Simulation summary

Our DFT code (PBE) gives Pt/Pd/Ir(111) at −1.8% strain a d-band center εd of -2.47 eV, an energy of the most favorable exchange with the second layer of 0.08 eV, an offset of OH above the linear scaling relation of 0.28 eV and an ORR overpotential of 0.471 V.

Our DFT code (PBE) predicts that AlAs/InAs (cation first, ε = −0.5% in InAs) (remark: positive if it keeps its carrier in the second material) has a valence band edge offset of 0.194 eV and a conduction band discontinuity of 1.04 eV.

VASP (PBE, initial state) gives H3CO–Si(O)–O–Si(O)–Br dimers at +1% strain an O 1s core-level shift of -0.50 eV, a Si 2p core-level shift of the left atom of 0.68 eV and a right-atom Si 2p BE shift of 1.11 eV.

PBE predicts that the (010) facet of Ir5Ac2B4 (space group Fmmm, #69) has a work function Φ of 2.67 eV.

PBE predicts that Ba2GeSi (space group Pmmn) has an E_form of -0.52 eV atom⁻¹.

r²SCAN predicts that Ga2PtIrBa2 (space group P21, #4) has a magnetization M of 0.00 μ_B/atom.

PBE predicts that the (0001) facet of Sn5Ni3Rb (space group P6/mmm, #191) (alternate slab termination, spin-restricted) has a surface formation energy of 0.29 J/m2.

r²SCAN gives TaGaZnMg3O8 (space group R3m, #160) a crystallographic density Dx of 5.67 g/cm³, an energy above the convex hull of competing phases of 42 meV atom⁻¹ and a cohesion energy of 5.53 eV atom⁻¹.

r²SCAN gives MoK2O4 (space group Pna21, #33) an E_form of -2.27 eV atom⁻¹. In experiments on MoK2O4 (C2/m), the formation enthalpy is -1498.7 kJ/mol, or -2.219 eV/atom (298 K).

PBEsol gives MgAl2S4 (space group C2221) an E_form of -1.15 eV atom⁻¹.

PBE predicts that PtBa (space group P63/mmc, #194) has a magnetization M of 0.00 μ_B/atom.

r²SCAN predicts that Cu8ScBa (space group P6/mmm, #191) has a magnetization M of 0.00 μ_B/atom.

HSE06 gives InZnF3 (space group Pm-3m, #221) a calculated band-gap energy of 3.59 eV.

r²SCAN gives Hf3Si7 (space group Cmcm, #63) a magnetization M of 0.00 μ_B/atom.

DD-RSH-CAM with spin-orbit coupling predicts that CdBr (space group P-3m1, #164) has a calculated DD-RSH-CAM minimum direct gap minus fundamental gap of 0.73 eV.

VASP (PBE) predicts that the NV⁻ colour centre in diamond with strain components (+1%, −2%, −0.5%) has a D of 3024 MHz, a rhombic zero-field splitting parameter E of 75.6 MHz and an isotropic part of the ¹³C hyperfine tensor at C1 of 90.9 MHz.

r2SCAN+rVV10 gives KTh2N3 (space group P-3m1) a crystallographic density Dx of 7.98 g/cm³, an energy above the convex hull of competing phases of 2 meV atom⁻¹ and a cohesion energy of 6.16 eV atom⁻¹.

r²SCAN gives the (112) facet of AlGdSi (space group I41md, #109) a kinetic barrier to dissociation of surface-bound H2 with the r2SCAN meta-GGA of 0.38 eV, a r²SCAN barrier height Eb for dissociative chemisorption of gaseous H2 of 0.14 eV, a final-state energy for H2 dissociation onto adjacent sites (r2SCAN) of -0.94 eV, an ETS for H2 dissociation in r2SCAN of 0.14 eV and an adsorption energy of intact H2 (r²SCAN) of -0.24 eV.

HSE06 configuration-coordinate curves (equal parabolas), with PBE+U band edges corrected to HSE06 gives Al4Ga29In3N36:Hg a capture barrier for holes of 0.558 eV.

r²SCAN predicts that URuSb2 (space group P4/nmm) has a crystallographic density Dx of 10.56 g/cm³, an energy above the convex hull of competing phases of -16 meV atom⁻¹, a cohesion energy of 4.73 eV atom⁻¹ and a DOS(EF) of 0.68 per eV per atom.

r2SCAN+rVV10, under hydrostatic pressure predicts that V2Mo2O11 (space group P-1) has a bulk modulus under hydrostatic pressure of 42 GPa.

RPBE with the computational hydrogen electrode predicts that Rh3Ru/Ru/Pt(111) has an ORR overpotential of 1.51 V.

r²SCAN predicts that the (110) surface of SrAuPb (space group F-43m) (another cut) has a work function Φ of 3.06 eV.

HSE06 predicts that ZnCdBaO3 (space group Imm2, #44) has a calculated band-gap energy of 2.27 eV.